[r²SCAN] W6Fe7 in R-3m: largest atom-resolved magnetic moment = 2.63 μB, magnetization = 0.00 T, Fermi-level spin polarization magnitude = 0.0 %, energy by which FM order is favored over the best competing order = -10 meV per magnetic atom
[r²SCAN] Ir₂Mn in P4/mmm, no. 123: largest atom-resolved magnetic moment = 3.45 μB, magnetization = 0.00 T, Fermi-level spin polarization magnitude = 0.0 %, energy by which FM order is favored over the best competing order = -360 meV per magnetic atom